{"compound": "Ti at the Σ5 (001) twist boundary in face-centred cubic Al", "system": "0.80 nm² per solute atom", "method": "r²SCAN", "remark": "not checked against measurements; may depend on the cell's size", "surface segregation energy from a substitutional site in bulk Al, solute at its most stable site on either fracture surface (negative if bound) [eV]": 0.01}